Computed values

formula, symmetry, functional, result
tetragonal ZnIn3, No. 123, r2SCAN, zz component of the Zn electric-field-gradient tensor in its principal axis system -0.73 ×10²¹ V/m²; η_Q(Zn) 0.00; magnitude of C_Q(Zn) 2.16 MHz; position of the highest-frequency peak in the zinc NQR spectrum 0.647 MHz
monoclinic Rb2UOs3O12, No. 5, r2SCAN, zz component of the Rb electric-field-gradient tensor in its principal axis system -1.21 ×10²¹ V/m²; η_Q(Rb) 0.69; magnitude of C_Q(Rb) 3.90 MHz; position of the highest-frequency peak in the rubidium NQR spectrum 2.10 MHz
monoclinic CrSnS3, No. 11, r2SCAN+rVV10, zz component of the Cr electric-field-gradient tensor in its principal axis system 0.56 ×10²¹ V/m²; η_Q(Cr) 0.69; magnitude of C_Q(Cr) 2.04 MHz; position of the highest-frequency peak in the chromium NQR spectrum 1.10 MHz; zz component of the Sn electric-field-gradient tensor in its principal axis system -5.80 ×10²¹ V/m²; η_Q(Sn) 0.60
monoclinic Cs2TlGe2I7, No. 12, r2SCAN+rVV10, zz component of the Ge electric-field-gradient tensor in its principal axis system 1.14 ×10²¹ V/m²; η_Q(Ge) 0.39; magnitude of C_Q(Ge) 5.39 MHz; position of the highest-frequency peak in the germanium NQR spectrum 0.888 MHz
monoclinic BaSr2RuO6, No. 14, r2SCAN, zz component of the Ba electric-field-gradient tensor in its principal axis system -14.6 ×10²¹ V/m²; η_Q(Ba) 0.40; magnitude of C_Q(Ba) 83.4 MHz; position of the highest-frequency peak in the barium NQR spectrum 42.8 MHz; zz component of the Sr electric-field-gradient tensor in its principal axis system -6.00 ×10²¹ V/m²; η_Q(Sr) 0.90
tetragonal MoRu2Zn, No. 123, r2SCAN, zz component of the Mo electric-field-gradient tensor in its principal axis system 3.46 ×10²¹ V/m²; η_Q(Mo) 0.00; magnitude of C_Q(Mo) 1.84 MHz; position of the highest-frequency peak in the molybdenum NQR spectrum 0.553 MHz; zz component of the Ru electric-field-gradient tensor in its principal axis system -3.68 ×10²¹ V/m²; η_Q(Ru) 0.00
orthorhombic YScZn4, No. 71, r2SCAN, zz component of the Zn electric-field-gradient tensor in its principal axis system 7.30 ×10²¹ V/m²; η_Q(Zn) 0.04; magnitude of C_Q(Zn) 21.5 MHz; position of the highest-frequency peak in the zinc NQR spectrum 6.46 MHz
orthorhombic Fe6GaAl5, No. 65, r2SCAN, zz component of the Ga electric-field-gradient tensor in its principal axis system -2.38 ×10²¹ V/m²; η_Q(Ga) 0.27; magnitude of C_Q(Ga) 9.84 MHz; position of the highest-frequency peak in the gallium NQR spectrum 4.98 MHz
rhombohedral Ti3Nb3Si2, No. 155, r2SCAN, zz component of the Ti electric-field-gradient tensor in its principal axis system 1.40 ×10²¹ V/m²; η_Q(Ti) 0.56; magnitude of C_Q(Ti) 8.39 MHz; position of the highest-frequency peak in the titanium NQR spectrum 1.74 MHz; zz component of the Nb electric-field-gradient tensor in its principal axis system 14.9 ×10²¹ V/m²; η_Q(Nb) 0.08
tetragonal Ti2AgAl, No. 123, r2SCAN, zz component of the Al electric-field-gradient tensor in its principal axis system -2.33 ×10²¹ V/m²; η_Q(Al) 0.00; magnitude of C_Q(Al) 8.25 MHz; position of the highest-frequency peak in the aluminum NQR spectrum 2.47 MHz
cubic Sc6In2CO, No. 225, r2SCAN, zz component of the O electric-field-gradient tensor in its principal axis system 0.00 ×10²¹ V/m²
monoclinic Ba6P2SBr2, No. 12, r2SCAN+rVV10, zz component of the P electric-field-gradient tensor in its principal axis system 1.00 ×10²¹ V/m²; η_Q(P) 0.26; zz component of the S electric-field-gradient tensor in its principal axis system 1.04 ×10²¹ V/m²; η_Q(S) 0.52; magnitude of C_Q(S) 1.75 MHz; position of the highest-frequency peak in the sulfur NQR spectrum 0.913 MHz